Simulation summary

Ti₇TaC₈ (titanium tantalum carbide) [Fm-3m] by DFT-r2SCAN -> average linear CTE at 1000 K 7.9 10⁻⁶/K, average linear CTE at 1300 K 8.1 10⁻⁶/K
Ba2Cd2O2TeSe [P3m1], at 300 K by r2SCAN+rVV10 -> size of cubic forces relative to harmonic forces in per cent for classical thermal motion 24, percentage contribution of four-phonon processes to the scattering of heat-carrying phonons 11, tunnelling contribution as a percentage of thermal conductivity 2
intermetallic Ba₄NiRh₂Zn [P-6m2], XPS Ba 3d signal, reference: barium, in space group 229 by DFT-r2SCAN -> binding energy below the Fermi energy 779.81 eV, XPS binding energy shift -0.69 eV, initial-state contribution to the binding energy shift -0.89 eV, final-state part of the XPS binding energy shift 0.20 eV
V₂Si₂O₇ [Fd-3m] by r2SCAN+U -> vibrational Helmholtz energy A_vib at 50 K 92 meV atom⁻¹, vibrational Helmholtz energy A_vib at 100 K 91 meV atom⁻¹, vibrational Helmholtz energy A_vib at 200 K 86 meV atom⁻¹, vibrational Helmholtz energy A_vib at 298 K 76 meV atom⁻¹, vibrational Helmholtz energy A_vib at 600 K 15 meV atom⁻¹, vibrational Helmholtz energy A_vib at 1000 K -119 meV atom⁻¹
Bi₃O₂Se₃ [I4/mmm], hole transport by r2SCAN + SOC (remark: The undoped crystal's own electrons and holes change the coefficient by 10 μV/K or more up to 10¹⁹ per cm³ at 300 K, up to 10²⁰ at 600 K and up to 10²⁰ at 900 K, and the second set's often at heavier doping and lower temperature too. Those values, of which some even have their sign reversed, hang on the gap, and on giving electrons and holes the same relaxation time. r2SCAN usually makes a gap too narrow. HSE06 gives these bands a gap of 0.38 eV) -> Seebeck coefficient (1e+18 cm⁻³ doping, 300 K) -218 μV K⁻¹, Seebeck coefficient (1e+19 cm⁻³ doping, 300 K) 150 μV K⁻¹, Seebeck coefficient (1e+20 cm⁻³ doping, 300 K) 174 μV K⁻¹, Seebeck coefficient (1e+21 cm⁻³ doping, 300 K) 74 μV K⁻¹
rhombohedral CrBr₃, T/K = 300 by r2SCAN+U+rVV10 -> lattice thermal conductivity κL of an individual 100 nm crystallite along the a axis 4.0 W/(m K), lattice contribution to the thermal conductivity along b within one grain of size 100 nm 4.0 W/(m K), lattice thermal conductivity along the c axis within a single 100 nm grain 0.57 W/(m K)
Sc₈N₅ (scandium nitride) [R-3m] by DFT-r2SCAN (remark: without LO-TO splitting) -> highest optical phonon frequency at Γ 579 cm⁻¹
Mg₃Se₂S [Immm] by DFT-r2SCAN -> distance between the nearest magnesium and sulfur atoms 2.62 Å, distance between the nearest magnesium and selenium atoms 2.70 Å